rutile iridium oxide, chlorine atom occupying an oxygen lattice site, 1/16 substitution
functional: PBEsol
substitution energy E$_{sub}$: 2.88 eV